Simulation summary

According to HSE06, a regular Hf-O bond near the o-Hf₀.₅Zr₀.₅O₂(100)/a-SiO₂ interface (0.2 Å into the orthorhombic Hf0.5Zr0.5O2 from interface 1, total charge 0, reaction: among the atoms of Hf-O + HF, a step that breaks Zr-O, Hf-O, Hf-O, Hf-O, Si-O and F-H and forms Zr-O, Hf-O, Hf-O, Si-F and O-H) (remark: one path at one site in one model; an end point may not be fully relaxed; not checked against measurements) has an initial-state energy relative to the isolated neutral site and gas-phase HF of -0.28 eV.